{"compound": "BaZrS3", "space_group": "R-3c", "method": "MACE-MPA-0 (machine-learned potential)", "remark": "without LO-TO splitting", "highest zone-center phonon frequency [cm⁻¹]": 407}
{"compound": "PbCd3S2Te2", "space_group": "P3m1", "method": "LDA", "remark": "without LO-TO splitting", "highest zone-center phonon frequency [cm⁻¹]": 261}